LuNbSe$_{6}$ (Pm, monoclinic), 2D sheet, 1 monolayer
functional: PBE+D3(BJ)
mean distance to the closest neighbouring atom: 2.584 Å
vertical distance between the top and bottom atoms: 6.725 Å
cell parameter a: 3.560 Å
unit cell dimension b: 5.263 Å

NbW2 (P-3m1), (10-10) surface, 3.9 Å film
functional: DFT-PBEsol
mean distance to the closest neighbouring atom: 2.482 Å
film thickness measured between the outermost atomic centers: 2.262 Å
shortest interatomic distance d$_{min}$: 2.359 Å

O$_{2}$Ru (P4$_{2}$/mnm, tetragonal), (001) facet, 4.6 Å thick layer
functional: DFT-PBEsol
mean distance to the closest neighbouring atom: 1.863 Å
film thickness measured between the outermost atomic centers: 2.948 Å
shortest interatomic distance d$_{min}$: 1.841 Å

half-Heusler PtSbY, (110) facet, 11.5 Å thick layer
functional: DFT-r2SCAN
mean distance to the closest neighbouring atom: 2.772 Å
film thickness measured between the outermost atomic centers: 9.580 Å
shortest interatomic distance d$_{min}$: 2.679 Å